Relaxed structures from a DFT study of Ir on Ge's site in Ge4SeS3 (P-1)

They can include metastable forms and reference structures, such as a clean host or a free molecule. Learned potentials proposed many of the starting structures, and made any amorphous part.

A periodic cell (Ge31IrS24Se8, charge +1), relaxed in HSE06 with forces of up to 0.20 eV/Å left:
64
Lattice="2.3529 -11.3034 -0.0003 -11.5463 -0.0593 -0.0006 -3.515 2.8268 -10.6645" pbc="T T T"
Ir -12.836 -7.275 -10.265
Ge -10.358 -4.639 -9.464
Ge -5.688 1.095 -9.467
Ge -6.747 -7.436 -9.444
Ge -4.52 -4.605 -9.353
Ge -7.982 -1.818 -9.401
Ge -2.205 -1.846 -9.404
S -3.401 -7.784 -9.326
S -12.743 -5.074 -9.337
Ge -11.319 0.906 -9.337
S -13.735 0.489 -9.167
S -9.063 -7.955 -9.141
S -6.891 -5.03 -9.063
S -10.366 -2.242 -9.103
S -4.592 -2.197 -9.064
S -8.04 0.607 -9.11
Se -0.575 -7.762 -7.894
S -9.816 -5.07 -7.145
S -5.144 0.691 -7.147
Se -6.183 -7.857 -6.987
S -3.951 -5.039 -7.046
S -10.848 0.553 -6.989
Ge -2.783 1.191 -6.967
Ge -9.8 -7.476 -6.939
Ge -3.655 -7.431 -6.879
Ge -1.567 -4.781 -6.871
Se -7.501 -2.18 -6.913
Se -1.701 -2.217 -6.947
Ge -7.441 -4.73 -6.736
Ge -10.736 -1.86 -6.741
Ge -4.979 -1.707 -6.732
Ge -8.46 0.931 -6.748
Ge -8.834 -1.166 -3.986
Ge -7.724 -6.825 -3.851
Ge -5.305 -3.857 -3.934
Ge -3.041 -1.071 -3.903
Ge -9.882 -9.537 -3.81
Ge -4.269 -9.484 -3.807
Ge -2.002 -6.682 -3.829
Ge -11.139 -3.819 -3.809
Se -5.21 -6.401 -3.689
Se -6.349 -0.713 -3.688
Se -11.024 -6.367 -3.613
S -8.745 -3.544 -3.6
S -2.935 -3.463 -3.587
S -1.898 -9.073 -3.509
Se -12.108 -0.692 -3.395
S -7.585 -9.205 -3.302
S -5.785 -3.54 -1.581
S -3.526 -0.656 -1.575
S 1.105 -9.116 -1.453
S -8.1 -6.308 -1.535
S -2.391 -6.249 -1.495
S -9.16 -0.782 -1.537
S -4.831 -9.172 -1.4
S -0.06 -3.321 -1.394
Ge -8.167 -3.907 -1.258
Ge -1.352 -9.568 -1.163
Ge -4.783 -6.697 -1.18
Ge -2.479 -3.815 -1.215
Ge -5.861 -1.135 -1.212
Ge -10.464 -6.685 -1.117
Ge -7.123 -9.812 -1.024
Ge -11.437 -0.998 -0.984

A periodic cell (Ge31IrS24Se8, charge -1), relaxed in HSE06 with forces of up to 0.12 eV/Å left:
64
Lattice="2.3529 -11.3034 -0.0003 -11.5463 -0.0593 -0.0006 -3.515 2.8268 -10.6645" pbc="T T T"
Ir -12.804 -7.2 -10.268
Ge -5.694 1.07 -9.457
Ge -6.72 -7.427 -9.418
Ge -10.42 -4.53 -9.402
Ge -13.645 -1.953 -9.354
Ge -7.983 -1.763 -9.398
S -3.384 -7.794 -9.321
Ge -4.454 -4.639 -9.328
Ge -11.311 0.969 -9.332
S -9.043 -7.9 -9.115
S -12.752 -4.774 -9.136
S -4.506 -2.232 -9.057
S -13.7 0.528 -9.136
S -8.049 0.656 -9.073
S -6.848 -5.023 -9.038
S -10.342 -2.133 -9.021
Se -12.116 -7.717 -7.892
S -9.773 -5.01 -7.098
S -5.092 0.685 -7.124
Se -6.147 -7.821 -6.957
S -3.908 -5.041 -7.015
S -10.832 0.661 -6.959
Ge -2.752 1.272 -6.956
Ge -9.801 -7.422 -6.918
Ge -3.595 -7.432 -6.898
Se -7.451 -2.146 -6.924
Se -1.691 -2.053 -6.855
Ge -1.523 -4.639 -6.778
Ge -7.403 -4.691 -6.718
Ge -4.922 -1.709 -6.729
Ge -8.447 0.979 -6.71
Ge -10.725 -1.734 -6.646
Ge -2.032 -6.813 -3.874
Ge -11.147 -3.994 -3.922
Ge -5.297 -3.861 -3.92
Ge -8.928 -1.128 -3.873
Ge -2.975 -1.127 -3.896
Ge -9.937 -9.701 -3.796
Ge -4.311 -9.518 -3.781
Ge -7.802 -6.829 -3.837
Se -11.027 -6.589 -3.791
Se -5.277 -6.407 -3.687
S -8.743 -3.532 -3.655
Se -6.393 -0.727 -3.697
S -2.921 -3.538 -3.62
S -1.937 -9.179 -3.516
Se -12.079 -0.841 -3.407
S -7.649 -9.215 -3.313
S 0.058 -3.841 -1.605
S -5.819 -3.528 -1.583
S -3.519 -0.711 -1.551
S 1.086 -9.133 -1.451
S -2.419 -6.395 -1.538
S -8.217 -6.26 -1.55
S -9.141 -0.769 -1.474
S -4.903 -9.151 -1.387
Ge 0.916 -6.513 -1.274
Ge -2.281 -3.968 -1.281
Ge -8.236 -3.858 -1.318
Ge -1.307 -9.629 -1.153
Ge -4.812 -6.72 -1.189
Ge -5.87 -1.121 -1.234
Ge -7.221 -9.843 -1.041
Ge -11.528 -0.96 -0.635

A periodic cell (Ge31IrS24Se8, charge -2, net moment 1 μB), relaxed in HSE06 with forces of up to 0.15 eV/Å left:
64
Lattice="2.3529 -11.3034 -0.0003 -11.5463 -0.0593 -0.0006 -3.515 2.8268 -10.6645" pbc="T T T"
Ir -1.359 -7.137 -10.222
Ge -6.719 -7.466 -9.43
Ge -10.427 -4.539 -9.426
Ge -13.679 -1.953 -9.371
Ge -8.013 -1.785 -9.405
Ge -11.379 0.961 -9.375
Ge -5.768 1.087 -9.432
Ge -4.45 -4.66 -9.339
S -3.552 -7.834 -9.22
S -9.088 -7.903 -9.146
S -6.839 -5.052 -9.052
S -12.768 -4.797 -9.147
S -4.529 -2.249 -9.058
S -13.76 0.517 -9.137
S -8.117 0.622 -9.057
S -10.373 -2.156 -9.022
Se -0.647 -7.675 -7.86
S -9.781 -5.034 -7.114
S -5.132 0.653 -7.105
S -3.93 -5.06 -7.021
S -10.903 0.642 -6.98
Se -6.273 -7.834 -6.93
Ge -9.846 -7.444 -6.936
Se -7.476 -2.175 -6.928
Se -1.722 -2.076 -6.863
Ge -2.794 1.246 -6.943
Ge -3.71 -7.467 -6.841
Ge -1.547 -4.663 -6.786
Ge -7.413 -4.719 -6.727
Ge -4.953 -1.737 -6.725
Ge -8.532 0.959 -6.696
Ge -10.77 -1.741 -6.641
Ge -1.903 -6.789 -3.931
Ge -11.129 -3.948 -3.894
Ge -5.297 -3.872 -3.902
Ge -2.999 -1.082 -3.891
Ge -9.846 -9.627 -3.795
Ge -4.132 -9.485 -3.845
Ge -7.713 -6.891 -3.833
Se -10.924 -6.53 -3.797
Ge -8.963 -1.045 -3.778
S -1.716 -9.172 -3.667
Se -5.193 -6.413 -3.686
Se -6.395 -0.724 -3.725
S -8.751 -3.474 -3.638
S -2.928 -3.5 -3.617
Se -12.097 -0.783 -3.422
S -7.584 -9.212 -3.226
S -2.28 -6.374 -1.591
S -8.16 -6.256 -1.551
S 0.057 -3.773 -1.597
S -5.835 -3.503 -1.58
S -3.549 -0.652 -1.559
S -4.474 -9.208 -1.523
S 1.077 -9.105 -1.446
S -9.172 -0.769 -1.398
Ge -1.366 -9.543 -1.275
Ge 0.993 -6.566 -1.268
Ge -2.26 -3.955 -1.297
Ge -8.244 -3.851 -1.314
Ge -5.906 -1.079 -1.267
Ge -4.623 -6.875 -1.222
Ge -7.258 -9.816 -0.769
Ge -0.044 -0.85 -0.641

A periodic cell (Ge31IrS24Se8, charge -3), relaxed in HSE06:
64
Lattice="2.3529 -11.3034 -0.0003 -11.5463 -0.0593 -0.0006 -3.515 2.8268 -10.6645" pbc="T T T"
Ir -12.869 -7.184 -10.259
Ge -6.713 -7.494 -9.387
Ge -10.442 -4.5 -9.368
Ge -13.668 -1.984 -9.359
Ge -8.081 -1.768 -9.403
Ge -11.396 0.977 -9.379
Ge -5.801 1.123 -9.438
Ge -4.452 -4.685 -9.338
S -9.099 -7.894 -9.112
S -3.637 -7.835 -9.148
S -6.845 -5.074 -9.051
S -12.798 -4.773 -9.111
S -4.527 -2.27 -9.063
S -13.763 0.513 -9.146
S -10.436 -2.112 -8.971
S -8.156 0.62 -9.03
Se -0.659 -7.673 -7.87
S -9.784 -5.033 -7.055
S -5.131 0.642 -7.115
S -3.962 -5.064 -7.005
S -10.943 0.662 -6.958
Ge -2.786 1.246 -6.954
Se -6.338 -7.828 -6.885
Ge -9.871 -7.449 -6.9
Se -7.491 -2.176 -6.942
Ge -3.766 -7.48 -6.803
Ge -1.582 -4.665 -6.763
Se -1.76 -2.068 -6.834
Ge -7.415 -4.716 -6.718
Ge -4.965 -1.742 -6.735
Ge -8.576 0.963 -6.66
Ge -10.817 -1.707 -6.579
Ge -1.87 -6.805 -3.957
Ge -4.011 -9.522 -3.934
Ge -7.709 -6.898 -3.873
Ge -11.133 -3.935 -3.889
Ge -5.296 -3.909 -3.887
Ge -2.997 -1.083 -3.888
Ge -9.838 -9.606 -3.846
S -1.595 -9.187 -3.751
Se -10.905 -6.518 -3.814
Se -6.375 -0.761 -3.76
Se -5.179 -6.451 -3.689
Ge -8.976 -1.007 -3.72
S -8.765 -3.454 -3.638
S -2.932 -3.506 -3.606
Se -12.085 -0.784 -3.489
S -7.575 -9.198 -3.339
S -4.258 -9.292 -1.635
S -2.266 -6.393 -1.608
S -8.152 -6.262 -1.569
S 0.052 -3.794 -1.597
S -5.851 -3.503 -1.577
S -3.545 -0.641 -1.558
S 1.122 -9.11 -1.476
S -9.159 -0.729 -1.373
Ge -1.361 -9.518 -1.327
Ge 1.015 -6.599 -1.285
Ge -2.256 -3.982 -1.289
Ge -8.264 -3.851 -1.321
Ge -5.913 -1.057 -1.288
Ge -4.59 -7.003 -1.243
Ge -7.217 -9.663 -0.66
Ge -11.544 -0.858 -0.655

A periodic cell (Ge31IrS24Se8, net moment 1 μB), relaxed in HSE06:
64
Lattice="2.3529 -11.3034 -0.0003 -11.5463 -0.0593 -0.0006 -3.515 2.8268 -10.6645" pbc="T T T"
Ir -12.82 -7.199 -10.237
Ge -5.678 1.098 -9.487
Ge -6.726 -7.435 -9.414
Ge -10.368 -4.579 -9.424
Ge -13.705 -1.923 -9.395
Ge -7.963 -1.803 -9.402
S -3.392 -7.78 -9.315
Ge -4.481 -4.626 -9.333
Ge -11.304 0.947 -9.34
S -12.721 -4.906 -9.232
S -13.72 0.514 -9.174
S -9.043 -7.925 -9.11
S -10.336 -2.184 -9.061
S -4.55 -2.218 -9.056
S -8.019 0.625 -9.106
S -6.861 -5.032 -9.036
Se -0.567 -7.696 -7.872
S -5.117 0.69 -7.162
S -9.78 -5.041 -7.11
Se -6.158 -7.839 -6.958
S -3.914 -5.04 -7.026
S -10.825 0.604 -6.977
Ge -2.769 1.234 -6.98
Ge -9.792 -7.45 -6.908
Ge -3.617 -7.432 -6.875
Se -7.468 -2.159 -6.911
Se -1.687 -2.121 -6.905
Ge -1.526 -4.697 -6.826
Ge -7.409 -4.708 -6.711
Ge -10.718 -1.798 -6.699
Ge -4.945 -1.705 -6.727
Ge -8.436 0.953 -6.739
Ge -2.018 -6.773 -3.852
Ge -5.295 -3.863 -3.92
Ge -8.899 -1.152 -3.915
Ge -2.991 -1.113 -3.871
Ge -9.915 -9.643 -3.768
Ge -4.294 -9.513 -3.784
Ge -7.766 -6.825 -3.848
Ge -11.162 -3.935 -3.848
Se -11.019 -6.516 -3.722
Se -5.243 -6.41 -3.694
Se -6.386 -0.729 -3.677
S -8.752 -3.542 -3.626
S -2.923 -3.512 -3.59
S -1.921 -9.149 -3.509
S -7.624 -9.209 -3.298
Se -12.093 -0.783 -3.3
S -5.806 -3.542 -1.578
S -2.403 -6.357 -1.516
S -8.16 -6.286 -1.547
S 0.004 -3.651 -1.51
S -9.157 -0.766 -1.483
S -3.535 -0.686 -1.548
S -4.87 -9.16 -1.386
S 1.093 -9.107 -1.426
Ge -8.207 -3.884 -1.293
Ge -4.799 -6.707 -1.19
Ge 0.991 -6.57 -1.217
Ge -2.345 -3.925 -1.238
Ge -5.873 -1.14 -1.208
Ge -1.339 -9.601 -1.143
Ge -7.172 -9.804 -1.024
Ge -11.456 -0.959 -0.746

A periodic cell (Ge31IrS24Se8, charge -1, net moment 2 μB), relaxed in HSE06:
64
Lattice="2.3529 -11.3034 -0.0003 -11.5463 -0.0593 -0.0006 -3.515 2.8268 -10.6645" pbc="T T T"
Ir -1.351 -7.141 -10.215
Ge -5.745 1.115 -9.457
Ge -6.725 -7.466 -9.422
Ge -10.384 -4.587 -9.441
Ge -13.724 -1.926 -9.395
Ge -7.998 -1.811 -9.411
Ge -11.356 0.937 -9.356
Ge -4.478 -4.645 -9.342
S -3.532 -7.811 -9.226
S -12.749 -4.921 -9.227
S -13.759 0.502 -9.158
S -9.08 -7.928 -9.132
S -10.374 -2.199 -9.064
S -4.564 -2.233 -9.058
S -8.09 0.601 -9.084
S -6.857 -5.052 -9.049
Se -0.634 -7.725 -7.856
S -9.789 -5.055 -7.12
S -5.148 0.663 -7.134
S -3.938 -5.056 -7.028
S -10.884 0.588 -6.98
Ge -2.8 1.209 -6.954
Se -6.27 -7.85 -6.929
Ge -9.839 -7.462 -6.926
Se -7.49 -2.18 -6.919
Se -1.71 -2.147 -6.905
Ge -3.72 -7.462 -6.833
Ge -1.55 -4.726 -6.827
Ge -7.42 -4.724 -6.722
Ge -10.751 -1.809 -6.698
Ge -4.97 -1.727 -6.726
Ge -8.506 0.938 -6.718
Ge -1.916 -6.752 -3.908
Ge -5.299 -3.872 -3.907
Ge -8.927 -1.077 -3.853
Ge -3.013 -1.082 -3.872
Ge -9.856 -9.582 -3.765
Ge -4.148 -9.473 -3.839
Ge -7.702 -6.87 -3.838
Ge -11.15 -3.896 -3.839
Se -10.939 -6.467 -3.744
Se -5.184 -6.41 -3.688
Se -6.391 -0.718 -3.704
S -1.735 -9.14 -3.647
S -8.761 -3.485 -3.614
S -2.933 -3.485 -3.592
Se -12.105 -0.741 -3.328
S -7.58 -9.202 -3.232
S -2.287 -6.344 -1.564
S -5.821 -3.515 -1.576
S -3.563 -0.638 -1.561
S -4.501 -9.192 -1.509
S -8.137 -6.269 -1.545
S 0 -3.62 -1.516
S 1.07 -9.083 -1.427
S -9.189 -0.747 -1.434
Ge -1.396 -9.526 -1.259
Ge -8.216 -3.87 -1.29
Ge -2.33 -3.928 -1.254
Ge -4.638 -6.844 -1.21
Ge 1.023 -6.568 -1.224
Ge -5.902 -1.1 -1.24
Ge -7.208 -9.771 -0.812
Ge -11.49 -0.892 -0.778

A periodic cell (Ge31IrS24Se8, charge +1), relaxed in DD-RSH-CAM with forces of up to 0.16 eV/Å left:
64
Lattice="2.3529 -11.3034 -0.0003 -11.5463 -0.0593 -0.0006 -3.515 2.8268 -10.6645" pbc="T T T"
Ir -12.844 -7.27 -10.256
Ge -6.752 -7.435 -9.456
Ge -10.362 -4.639 -9.47
Ge -5.689 1.097 -9.472
Ge -4.519 -4.606 -9.357
Ge -7.984 -1.819 -9.412
Ge -2.208 -1.843 -9.413
S -3.407 -7.783 -9.323
S -12.748 -5.068 -9.335
Ge -11.32 0.906 -9.342
S -13.739 0.494 -9.173
S -9.068 -7.953 -9.143
S -6.892 -5.028 -9.066
S -10.368 -2.243 -9.106
S -4.595 -2.196 -9.065
S -8.041 0.607 -9.115
Se -0.578 -7.759 -7.886
S -9.817 -5.068 -7.146
S -5.147 0.69 -7.145
Se -6.187 -7.855 -6.986
S -3.952 -5.039 -7.042
S -10.847 0.554 -6.987
Ge -2.784 1.189 -6.964
Ge -9.798 -7.476 -6.933
Ge -3.654 -7.432 -6.871
Ge -1.567 -4.776 -6.863
Se -7.504 -2.178 -6.912
Se -1.705 -2.206 -6.944
Ge -7.44 -4.731 -6.732
Ge -10.734 -1.861 -6.737
Ge -4.977 -1.709 -6.725
Ge -8.457 0.93 -6.745
Ge -8.837 -1.165 -3.991
Ge -7.726 -6.823 -3.856
Ge -5.306 -3.857 -3.938
Ge -3.042 -1.07 -3.911
Ge -9.878 -9.539 -3.816
Ge -4.268 -9.482 -3.815
Ge -2.004 -6.68 -3.833
Ge -11.141 -3.823 -3.817
Se -5.206 -6.403 -3.69
Se -6.347 -0.716 -3.687
Se -11.021 -6.375 -3.616
S -8.746 -3.544 -3.601
S -2.935 -3.463 -3.589
S -1.897 -9.072 -3.513
Se -12.106 -0.698 -3.396
S -7.579 -9.203 -3.305
S -5.784 -3.543 -1.578
S -3.523 -0.656 -1.576
S 1.107 -9.118 -1.456
S -8.097 -6.308 -1.533
S -2.388 -6.25 -1.492
S -9.159 -0.781 -1.536
S -4.818 -9.173 -1.402
S -0.056 -3.336 -1.397
Ge -8.169 -3.906 -1.253
Ge -1.348 -9.566 -1.157
Ge -4.781 -6.7 -1.172
Ge -2.476 -3.814 -1.21
Ge -5.858 -1.136 -1.203
Ge -10.462 -6.689 -1.107
Ge -7.114 -9.806 -1.019
Ge -11.439 -1.01 -0.975

A periodic cell (Ge31IrS24Se8, charge -1), relaxed in DD-RSH-CAM with forces of up to 0.13 eV/Å left:
64
Lattice="2.3529 -11.3034 -0.0003 -11.5463 -0.0593 -0.0006 -3.515 2.8268 -10.6645" pbc="T T T"
Ir -12.816 -7.209 -10.269
Ge -5.695 1.069 -9.464
Ge -6.724 -7.428 -9.429
Ge -10.424 -4.529 -9.404
Ge -13.645 -1.958 -9.359
Ge -7.982 -1.764 -9.407
S -3.395 -7.797 -9.321
Ge -4.453 -4.64 -9.332
Ge -11.31 0.967 -9.336
S -9.049 -7.899 -9.117
S -12.757 -4.765 -9.131
S -4.509 -2.231 -9.058
S -13.703 0.529 -9.142
S -8.052 0.657 -9.078
S -6.849 -5.021 -9.042
S -10.342 -2.134 -9.024
Se -0.576 -7.659 -7.893
S -9.773 -5.009 -7.096
S -5.093 0.684 -7.125
Se -6.151 -7.819 -6.957
S -3.909 -5.042 -7.012
S -10.83 0.664 -6.956
Ge -2.752 1.267 -6.952
Ge -9.806 -7.423 -6.913
Ge -3.592 -7.435 -6.894
Se -7.453 -2.143 -6.923
Se -1.696 -2.042 -6.851
Ge -1.523 -4.634 -6.771
Ge -7.401 -4.693 -6.715
Ge -4.919 -1.71 -6.723
Ge -8.444 0.979 -6.707
Ge -10.723 -1.732 -6.641
Ge -2.037 -6.811 -3.876
Ge -11.146 -3.994 -3.925
Ge -5.3 -3.861 -3.923
Ge -8.929 -1.129 -3.881
Ge -2.978 -1.126 -3.9
Ge -9.933 -9.7 -3.8
Ge -4.312 -9.518 -3.788
Ge -7.803 -6.827 -3.842
Se -11.024 -6.593 -3.793
Se -5.274 -6.41 -3.688
S -8.742 -3.533 -3.657
Se -6.389 -0.73 -3.699
S -2.921 -3.539 -3.624
S -1.938 -9.178 -3.517
Se -12.075 -0.845 -3.404
S -7.643 -9.213 -3.314
S 0.06 -3.837 -1.6
S -5.817 -3.532 -1.579
S 1.088 -9.135 -1.454
S -2.417 -6.392 -1.533
S -8.214 -6.26 -1.548
S -9.135 -0.769 -1.476
S -3.517 -0.712 -1.549
S -4.892 -9.152 -1.386
Ge 0.92 -6.511 -1.266
Ge -2.285 -3.964 -1.277
Ge -8.237 -3.857 -1.313
Ge -4.811 -6.721 -1.179
Ge -5.869 -1.123 -1.226
Ge -1.305 -9.627 -1.145
Ge -7.212 -9.837 -1.036
Ge -11.522 -0.969 -0.638

A periodic cell (Ge31IrS24Se8, charge -2, net moment 1 μB), relaxed in DD-RSH-CAM with forces of up to 0.15 eV/Å left:
64
Lattice="2.3529 -11.3034 -0.0003 -11.5463 -0.0593 -0.0006 -3.515 2.8268 -10.6645" pbc="T T T"
Ir -1.362 -7.142 -10.229
Ge -6.719 -7.467 -9.436
Ge -10.425 -4.537 -9.428
Ge -13.679 -1.958 -9.377
Ge -8.013 -1.787 -9.414
Ge -11.377 0.958 -9.379
Ge -5.769 1.086 -9.438
Ge -4.449 -4.662 -9.343
S -3.565 -7.84 -9.214
S -9.092 -7.903 -9.147
S -6.84 -5.05 -9.057
S -12.767 -4.79 -9.148
S -4.531 -2.249 -9.059
S -13.762 0.519 -9.145
S -8.119 0.621 -9.063
S -10.375 -2.155 -9.027
Se -0.652 -7.675 -7.863
S -9.78 -5.034 -7.111
S -5.132 0.651 -7.106
S -3.929 -5.062 -7.019
S -10.902 0.643 -6.976
Se -6.283 -7.831 -6.925
Ge -9.849 -7.445 -6.928
Se -7.479 -2.174 -6.927
Se -1.727 -2.068 -6.859
Ge -2.793 1.243 -6.941
Ge -3.711 -7.471 -6.835
Ge -1.545 -4.663 -6.784
Ge -7.411 -4.72 -6.723
Ge -4.951 -1.739 -6.72
Ge -8.529 0.959 -6.693
Ge -10.769 -1.742 -6.637
Ge -4.133 -9.486 -3.851
Ge -1.909 -6.785 -3.935
Ge -11.129 -3.946 -3.896
Ge -5.299 -3.872 -3.906
Ge -3.002 -1.081 -3.895
Ge -9.842 -9.626 -3.799
Ge -7.714 -6.888 -3.839
Se -10.924 -6.532 -3.798
Ge -8.963 -1.045 -3.788
S -1.718 -9.17 -3.672
Se -5.189 -6.416 -3.687
Se -6.391 -0.728 -3.727
S -8.751 -3.475 -3.64
S -2.929 -3.499 -3.62
Se -12.093 -0.787 -3.415
S -7.579 -9.209 -3.227
S -2.281 -6.372 -1.584
S 0.056 -3.765 -1.589
S -5.834 -3.505 -1.575
S -3.549 -0.652 -1.557
S -4.474 -9.213 -1.521
S 1.078 -9.107 -1.45
S -8.156 -6.255 -1.549
S -9.164 -0.768 -1.402
Ge -1.366 -9.541 -1.27
Ge 0.997 -6.566 -1.26
Ge -2.267 -3.95 -1.29
Ge -8.245 -3.849 -1.308
Ge -5.906 -1.079 -1.258
Ge -4.624 -6.876 -1.211
Ge -7.245 -9.805 -0.764
Ge -0.032 -0.856 -0.647

A periodic cell (Ge31IrS24Se8, charge -3), relaxed in DD-RSH-CAM:
64
Lattice="2.3529 -11.3034 -0.0003 -11.5463 -0.0593 -0.0006 -3.515 2.8268 -10.6645" pbc="T T T"
Ir -12.867 -7.186 -10.27
Ge -6.713 -7.494 -9.394
Ge -10.439 -4.499 -9.366
Ge -13.666 -1.99 -9.364
Ge -8.084 -1.769 -9.411
Ge -11.394 0.975 -9.382
Ge -5.801 1.117 -9.443
Ge -4.452 -4.687 -9.343
S -13.765 0.515 -9.153
S -9.104 -7.891 -9.116
S -3.642 -7.841 -9.146
S -6.848 -5.071 -9.056
S -12.799 -4.764 -9.11
S -4.528 -2.27 -9.064
S -10.441 -2.11 -8.974
S -8.159 0.621 -9.037
Se -0.662 -7.67 -7.877
S -5.131 0.64 -7.114
S -3.962 -5.066 -7.004
S -9.782 -5.032 -7.046
S -10.943 0.664 -6.954
Ge -2.785 1.244 -6.954
Se -6.345 -7.824 -6.882
Ge -9.872 -7.448 -6.893
Se -7.493 -2.175 -6.941
Ge -3.764 -7.483 -6.798
Ge -1.581 -4.664 -6.759
Se -1.766 -2.059 -6.828
Ge -7.412 -4.718 -6.713
Ge -4.963 -1.745 -6.731
Ge -8.574 0.962 -6.657
Ge -10.816 -1.707 -6.574
Ge -1.876 -6.801 -3.962
Ge -4.011 -9.521 -3.94
Ge -7.709 -6.896 -3.877
Ge -11.134 -3.933 -3.892
Ge -5.298 -3.908 -3.891
Ge -2.999 -1.083 -3.891
Ge -9.837 -9.605 -3.85
S -1.595 -9.186 -3.758
Se -10.902 -6.52 -3.815
Se -6.372 -0.764 -3.762
Se -5.174 -6.454 -3.691
Ge -8.976 -1.007 -3.73
S -8.765 -3.453 -3.639
S -2.934 -3.506 -3.608
Se -12.079 -0.788 -3.485
S -7.57 -9.199 -3.334
S -4.261 -9.298 -1.632
S -2.267 -6.392 -1.601
S -8.147 -6.26 -1.566
S 0.052 -3.791 -1.591
S -5.848 -3.504 -1.572
S -3.543 -0.641 -1.553
S 1.123 -9.109 -1.48
S -9.157 -0.731 -1.375
Ge -1.364 -9.515 -1.324
Ge 1.018 -6.597 -1.276
Ge -2.261 -3.98 -1.281
Ge -8.264 -3.849 -1.314
Ge -5.912 -1.057 -1.279
Ge -4.592 -7.003 -1.233
Ge -7.209 -9.668 -0.666
Ge -11.54 -0.866 -0.661

A periodic cell (Ge31IrS24Se8, net moment 1 μB), relaxed in DD-RSH-CAM:
64
Lattice="2.3529 -11.3034 -0.0003 -11.5463 -0.0593 -0.0006 -3.515 2.8268 -10.6645" pbc="T T T"
Ir -12.831 -7.205 -10.231
Ge -5.681 1.1 -9.493
Ge -6.73 -7.435 -9.425
Ge -10.374 -4.58 -9.427
Ge -13.706 -1.925 -9.401
Ge -7.964 -1.805 -9.411
S -3.403 -7.783 -9.314
Ge -4.48 -4.627 -9.337
Ge -11.304 0.946 -9.345
S -12.727 -4.899 -9.228
S -13.724 0.517 -9.181
S -9.049 -7.925 -9.112
S -10.338 -2.186 -9.064
S -4.553 -2.218 -9.057
S -8.021 0.625 -9.112
S -6.862 -5.03 -9.04
Se -0.575 -7.697 -7.869
S -5.12 0.689 -7.163
S -9.78 -5.039 -7.108
Se -6.164 -7.837 -6.957
S -3.915 -5.04 -7.023
S -10.822 0.606 -6.975
Ge -2.769 1.231 -6.977
Ge -9.797 -7.449 -6.904
Ge -3.616 -7.434 -6.871
Se -7.471 -2.157 -6.91
Se -1.691 -2.107 -6.901
Ge -1.526 -4.69 -6.822
Ge -7.408 -4.71 -6.708
Ge -10.715 -1.797 -6.695
Ge -4.943 -1.705 -6.722
Ge -8.432 0.953 -6.736
Ge -7.767 -6.824 -3.853
Ge -2.021 -6.771 -3.853
Ge -11.162 -3.934 -3.851
Ge -5.296 -3.862 -3.924
Ge -8.9 -1.152 -3.924
Ge -2.994 -1.112 -3.879
Ge -9.911 -9.641 -3.772
Ge -4.294 -9.512 -3.792
Se -11.016 -6.518 -3.722
Se -5.239 -6.413 -3.696
Se -6.382 -0.731 -3.678
S -8.752 -3.543 -3.628
S -2.923 -3.512 -3.592
S -1.921 -9.147 -3.511
S -7.618 -9.207 -3.301
Se -12.09 -0.787 -3.304
S -5.804 -3.546 -1.573
S -2.4 -6.353 -1.51
S -8.156 -6.286 -1.545
S 0.006 -3.646 -1.502
S -9.153 -0.767 -1.485
S -3.533 -0.686 -1.547
S -4.854 -9.161 -1.387
S 1.095 -9.112 -1.426
Ge -8.207 -3.884 -1.287
Ge -4.797 -6.71 -1.18
Ge 0.996 -6.575 -1.207
Ge -2.348 -3.922 -1.232
Ge -5.87 -1.141 -1.199
Ge -1.335 -9.598 -1.136
Ge -7.16 -9.798 -1.02
Ge -11.453 -0.977 -0.748

A periodic cell (Ge31IrS24Se8, charge -1), relaxed in DD-RSH-CAM with forces of up to 0.11 eV/Å left:
64
Lattice="2.3529 -11.3034 -0.0003 -11.5463 -0.0593 -0.0006 -3.515 2.8268 -10.6645" pbc="T T T"
Ir -1.352 -7.143 -10.217
Ge -5.747 1.113 -9.461
Ge -6.727 -7.466 -9.43
Ge -10.385 -4.586 -9.443
Ge -13.725 -1.927 -9.4
Ge -8 -1.812 -9.42
Ge -11.355 0.936 -9.361
Ge -4.477 -4.646 -9.345
S -3.539 -7.815 -9.222
S -12.75 -4.913 -9.225
S -13.761 0.506 -9.163
S -9.085 -7.927 -9.132
S -6.858 -5.05 -9.053
S -10.377 -2.198 -9.068
S -4.566 -2.232 -9.06
S -8.094 0.602 -9.09
Se -0.634 -7.724 -7.853
S -9.787 -5.053 -7.116
S -5.15 0.662 -7.131
S -3.938 -5.056 -7.026
S -10.883 0.589 -6.977
Se -6.277 -7.848 -6.926
Ge -9.839 -7.462 -6.916
Se -7.493 -2.178 -6.917
Se -1.715 -2.136 -6.9
Ge -2.8 1.206 -6.95
Ge -3.719 -7.464 -6.828
Ge -1.549 -4.723 -6.824
Ge -7.417 -4.726 -6.717
Ge -10.75 -1.808 -6.694
Ge -4.968 -1.728 -6.721
Ge -8.504 0.938 -6.715
Ge -1.921 -6.749 -3.912
Ge -5.3 -3.872 -3.911
Ge -8.928 -1.077 -3.863
Ge -3.015 -1.081 -3.88
Ge -9.854 -9.58 -3.774
Ge -4.151 -9.474 -3.845
Ge -7.703 -6.867 -3.844
Ge -11.15 -3.894 -3.842
S -1.739 -9.138 -3.65
Se -10.937 -6.47 -3.745
Se -5.179 -6.414 -3.689
Se -6.388 -0.721 -3.705
S -8.762 -3.485 -3.615
S -2.932 -3.485 -3.593
Se -12.101 -0.746 -3.335
S -7.574 -9.202 -3.237
S -2.286 -6.342 -1.557
S -5.819 -3.517 -1.571
S -3.56 -0.638 -1.56
S -4.506 -9.197 -1.504
S -8.132 -6.269 -1.543
S 0.001 -3.617 -1.509
S 1.073 -9.085 -1.431
S -9.186 -0.749 -1.437
Ge -1.393 -9.524 -1.254
Ge -8.216 -3.87 -1.283
Ge -4.638 -6.843 -1.2
Ge 1.027 -6.572 -1.214
Ge -2.334 -3.924 -1.247
Ge -5.899 -1.1 -1.23
Ge -7.193 -9.769 -0.817
Ge -11.49 -0.909 -0.782
